| formula | symmetry | case | theory | remark | result | observed |
|---|---|---|---|---|---|---|
| La5Au | P4/mmm, No. 123 | - | DFT (PBEsol) | - | lowest optical phonon frequency at Γ (imaginary shown as negative) 38.98 cm-1 | - |
| NiBi2 | Pa-3, No. 205 | - | r2SCAN meta-GGA | - | mean atomic volume 23 Å^3/atom | - |
| sphalerite (zinc sulfide) | - | tellurium dopant on a sulfur site, substitution level 1/16 | r2SCAN meta-GGA | - | unit cell dimension a 5.434 angstrom; mean dopant-site bond length (CN = 4) 2.566 angstrom; relative change in volume per atom 2.523 % | - |
| Ga2AlAs3 | Cc | (010) surface, 3.5 Å film | r2SCAN meta-GGA | - | E_vac − E_VBM 5.7 eV | - |
| wolframite-type iron(II) molybdate(001) slab | - | t_film = 4.9 Å | HSE06 hybrid DFT | doubtful: it includes the strain energy of another functional's geometry | surface energy per unit area 0.3 J/m² | - |
| CaIr2O6 | P-31m | (10-11) surface, 9.9 Å film | r²SCAN+D3(BJ)-ATM | doubtful | E_vac − E_CBM 5.3 eV | - |
| Pt4Au | I4/m | (101) surface, 10.0 Å film | r2SCAN meta-GGA | - | average nearest-neighbor distance 2.664 angstrom; slab thickness d between the centres of the outermost atoms 8.765 angstrom; minimum interatomic distance 2.605 angstrom | - |
| Ag2CdSiS2Te2 | Fmm2 | - | HSE06 hybrid DFT | - | unit cell dimension a 8.244 angstrom; unit-cell parameter b 8.653 angstrom; length of lattice vector c 12.07 angstrom; crystal density 5.212 g/cm3; average nearest-neighbor distance 2.411 angstrom; average distance from Ag to its 4 nearest neighbors 2.683 angstrom | - |
| Ta3Mo | I4/mmm, No. 139 | neutral tantalum vacancy (site 2 of 3), 32-atom simulation cell | r2SCAN meta-GGA | - | near-Fermi-level density of states (DOS, window half-width ≈ 0.4 eV) 1.053 states/eV per atom | - |
| TlBC4N4 (thallium tetracyanoborate) | C2/c, No. 15 | phosphorus dopant on a carbon site, substitution level 1/16 | DFT-LDA | - | cell spin magnetic moment 1 μB; maximum site-projected spin moment 0.530 μB | - |
| V3PdCu | I4mm, No. 107 | - | r2SCAN meta-GGA | - | near-Fermi-level density of states (DOS, window half-width ≈ 0.4 eV) 0.872 states/eV per atom | - |
| wurtzite silicon carbide | - | gold dopant on a silicon site, 4.17% Au doping | DFT (PBEsol) | - | cell spin magnetic moment 3 μB; maximum site-projected spin moment 0.423 μB | - |
| Ni2AuCuSn4 | P-3m1 | Cd substituting for Sn (next to 3 Cu and 3 Ni), 1 in 16 | r²SCAN+SOC | doubtful: it includes the strain energy of another functional's geometry | substitution energy 0.5 eV | - |
| Hf5C4N | C2/m, No. 12 | - | r²SCAN+D3(BJ)-ATM | - | near-Fermi-level density of states (DOS, window half-width ≈ 0.4 eV) 0.145 states/eV per atom | - |
| TiAu4 | C2/m, No. 12 | - | DFT (PBEsol) | - | near-Fermi-level density of states (DOS, window half-width ≈ 0.4 eV) 0.727 states/eV per atom | - |
| CaYS2(110) slab | P4/mmm, No. 123 | t_film = 8.3 Å | PET-OMat-S (machine-learned potential) | - | surface energy per unit area 0.5 J/m² | - |
| Fr2Se | Fm-3m, No. 225 | - | GAM | - | direction-averaged hole mass m_h (harmonic mean) 1.952 m0; arithmetic mean of the Voigt and Reuss shear moduli 3.24 GPa; Hill-averaged Young's modulus 8.85 GPa; elastic modulus C11 19.28 GPa; elastic modulus C12 6.78 GPa | - |
| InAsS3 | - | phosphorus dopant on an arsenic site in a sheet, substitution level 1/4 | DFT-LDA | - | E_vac − E_VBM 6.0 eV | - |
| UB2C | Pmma | - | r²SCAN+D4 | - | theoretical energy band gap 0.0 eV | UB2C (β, rhombohedral, R-3m): band gap 0 eV (a metal, no gap) |
| Zn2SeTe | P3m1 | - | r2SCAN meta-GGA | - | unit cell dimension a 4.161 angstrom; length of lattice vector c 6.838 angstrom; crystal density 5.463 g/cm3; average nearest-neighbor distance 2.505 angstrom; average distance from Zn to its 4 nearest neighbors 2.555 angstrom | - |
| Y4SiAs2Se | I-4m2, No. 119 | antimony dopant on an arsenic site (site 2 of 2), substitution level 1/8 | mBEEF | doubtful: it includes the strain energy of another functional's geometry | substitution energy 1.2 eV | - |
| Rb2KTaNb2O9 | P3m1, No. 156 | - | DFT (PBEsol) | - | θ_D^el 342.8 K | - |
| Ba2AgCu | R3m, No. 160 | - | r²SCAN+SOC | - | near-Fermi-level density of states (DOS, window half-width ≈ 0.2 eV) 0.685 states/eV per atom; average v_F 3.646 10⁵ m/s | - |
| TaRu2In | P4/mmm | Ge substituting for In, 1 in 8 | r2SCAN meta-GGA | - | unit cell dimension a 3.186 angstrom; length of lattice vector c 6.270 angstrom; mean dopant-site bond length (CN = 14) 2.915 angstrom; relative change in volume per atom -1.070 % | - |